Calculated properties

* single gas-phase pair of neutral Na and Ge atoms, lowest-lying electronic state obtained: scalar-relativistic r²SCAN energy of the next electron configuration found above the lowest at 0.25 Å separation 0.61 eV, energy of the next electron configuration found above the lowest at 0.3 Å separation 0.76 eV, energy of the next electron configuration found above the lowest at 0.45 Å separation 0.26 eV, energy of the next electron configuration found above the lowest at 0.7 Å separation 0.70 eV, energy of the next electron configuration found above the lowest at 0.8 Å separation 0.36 eV, energy of the next electron configuration found above the lowest at 0.9 Å separation 0.18 eV